Computed values

| Formula | Space group | Case | Method | Longest distance from Ge to its first shell of neighbours [Å] | Mean transverse strain [%] |
|---|---|---|---|---|---|
| CoNiGeSi | Pmm2 | -1.5% uniaxial strain parallel to [100] | PBEsol | 2.886 | 0.574 |